## Cu (Fm-3m), N-N pair (interstitial N), 108-site supercell
r2SCAN meta-GGA results
remark: not checked against measurements; only an order of magnitude, with no vibrational entropy
common logarithm of the equilibrium pair formation constant at 100 °C (pairs over the product of unbound solutes, each normalised per host atom, at infinite dilution): 2.5
common logarithm of the equilibrium pair formation constant at 400 °C (pairs over the product of unbound solutes, each normalised per host atom, at infinite dilution): 1.6